GeCl<sub>4</sub> adsorbed on Si(100)-(2×1) with one OH and one H per dimer, all OH on the same side of the row, coverage 0.85 per nm², reacted: split into GeCl3 (on Si) and Cl (on Si), 1 Ge-Cl bond opened | HSE06-D3//r2SCAN+rVV10 (remark: not checked against measurements; the clean slab may have lower forms; other products may be lower) | ΔE<sub>ads</sub>, reactive, from the gas phase (exothermic < 0) -1.55 eV
free-standing (001) slab of polar orthorhombic (Pca21) ZrO<sub>2</sub> with 5 cation layers, polar along c, both faces bare and identified by their as-cleaved polarity | r2SCAN+rVV10 (remark: not checked against measurements) | energy of the parent bulk crystal relative to the bulk monoclinic (P21/c) phase 34.8 meV per cation
gas-phase dissociative electron attachment e⁻ + CoCp(C2H4) → Co(C2H4)⁻ + Cp | ωB97M-V//ωB97X-D3(BJ) (remark: not checked against measurements; a ground state's spin is unsure; spin-contaminated) | minimum energy thermochemically required for the reaction at 0 K 3.59 eV
the (11-22) twin boundary in WC-type WC | r²SCAN (remark: not checked against measurements) | W<sub>sep</sub> 4.94 J/m^2